[GW (G0W0 from PBEsol)] CsHgBrI2 (space group P21/m): theoretical smallest direct gap = 3.916 eV
[GW (G0W0 from PBEsol)] (100)-oriented BaAl2Te4 surface (space group P4/nbm), film 8.4 angstroms in thickness: theoretical smallest direct gap = 3.789 eV